Calculated properties

N_O+F near the a-SiO2/a-InGaZnO4 interface (model 2) (6.4 Å into the a-InGaZnO4 from interface 1) was studied in DFT-r2SCAN (remark: one site in one model; includes a wider rearrangement of the stack; an unsure charge correction; not checked against measurements), where its binding energy (positive if bound) relative to a free F atom (charge +3 before and after) equals 3.80 eV.